DFT results

At the r2SCAN+rVV10 level, the (001) surface of Zr2Ti2C3 (C2/m) (10.5 Å film) shows a density of states within about 0.2 eV of the Fermi level of 0.657 states/eV per atom. At the r²SCAN level, ordered In0.25Al0.75As (Pmm2) shows a computed band gap of 1.69 eV.